Calculated properties

| Crystal | Case | Method | Remark | net Bader charge of the aluminum atom in the ground state [e] | Bader charge of Al with the core hole (hole charge included) [e] |
|---|---|---|---|---|---|
| bare AlN (10-10) substrate | surface Al atom (bonded to 3 N, and to As of the adsorbate; 0.1 Å below the adsorbate-free surface's top heavy atom) beside intact adsorbed AsH3, coverage 1.08 × 10¹⁴ cm⁻² | r2SCAN on r2SCAN+rVV10 geometries | at best metastable, as a reacted form is lower | 2.35 | 2.48 |